DFT results

compound & symmetry & method & K$_0$ [GPa] \\
\hline
GaAl$_2$As$_3$ & #156 & PET-MAD-S 1.6 (machine-learned potential) & 67 \\
CoCu$_3$ & #166 & PET-OMat-S (machine-learned potential) & 153 \\
RuCu & #221 & PET-OMat-S (machine-learned potential) & 210 \\
L12 NiPt3 & Pm-3m & rev-vdW-DF2 & 249 \\
ordered InSb$_{0.25}$As$_{0.75}$ & #215 & PW91 & 47 \\
Mg3SSe2 & I-4m2 & PET-OMat-S (machine-learned potential) & 48 \\
CsAlHf$_2$S$_5$O & #38 & SevenNet-l3i5 (machine-learned potential) & 61 \\
ordered GaAs$_{0.75}$P$_{0.25}$ & #215 & DFT (PBEsol) & 72 \\
ordered Sn$_{0.3125}$Ge$_{0.4375}$Si$_{0.25}$ & #156 & PET-OMAD-S (machine-learned potential) & 58 \\
In$_4$GaAlAs$_6$ & #156 & PET-MAD-S 1.6 (machine-learned potential) & 59 \\
CaGdCuO$_4$ & #107 & MACE-MPA-0 (machine-learned potential) & 152 \\
CuAu-ordered In$_{0.5}$Ga$_{0.5}$Sb & #115 & DFT-LDA & 52 \\